Compound	System	Theory	Remark	Formation energy of the final state from the neutral dangling bond and gas-phase H₂O [eV]
Ga dangling bond with two Sb and one O back-bond near the Al₂O₃/Ga-terminated GaSb(001) interface	0.2 Å into the GaSb from interface 1, the upper cation-terminated (001) face of GaSb against Al2O3, total charge 0, reaction: Ga• + H2O → Ga-OH + H	r²SCAN	one path at one site in one model; the released atom ends up bonded, not free; the products have a lower arrangement; not checked against measurements	-0.36